DFT results

r²SCAN gives 2H-NbLiSe2 a mean electron mass of 0.57 m_e.

r²SCAN+rVV10 gives GaPSeS3 [P2_1/c, monoclinic] a mean electron mass of 1.30 m_e.

r²SCAN gives NbSr2TlO6 [R-3, rhombohedral] a mean electron mass of 0.45 m_e.

r²SCAN gives WCdBa2O6 [P-3m1, trigonal] a mean electron mass of 1.77 m_e.

r²SCAN predicts that KSnSb [P63mc] has a mean electron mass of 0.18 m_e.

r²SCAN predicts that ordered Sn0.5Si0.5O2 [P2/c, monoclinic] has a mean electron mass of 0.32 m_e.

r²SCAN gives CrSBr [Pmmn, orthorhombic] a mean electron mass of 0.72 m_e.

r²SCAN+rVV10 predicts that 4H-SnSe2 has a mean electron mass of 0.31 m_e. As measured, SnSe2 (P-3m1) has an electron mass of 0.4 m_e (single crystal, effective mass, n-type, uncertainty 0.2).

HSE06 with spin-orbit coupling where it matters predicts that CdMgSrP2 [P3m1, trigonal] has a mean electron mass of 0.38 m_e.

r²SCAN predicts that Ba2HfSnO6 [I4/mmm] has a mean electron mass of 0.48 m_e.

r²SCAN+rVV10 predicts that Hg2CsAsI2 [P-4m2, tetragonal] has a mean electron mass of 0.13 m_e.

r²SCAN predicts that Hg2AlPSe2 [Imm2] has a mean electron mass of 0.09 m_e.